{"formula": "tetragonal zirconium trialuminide", "case": "mercury substitutional on aluminum (site 3 of 3), x_Hg = 8.33%", "xc": "r2SCAN", "density of states within about 0.4 eV of the Fermi level [states/eV per atom]": 0.279}
{"formula": "Y2Si3N4O3", "sg": "P-421m", "xc": "HSE06", "calculated band gap [eV]": 4.1}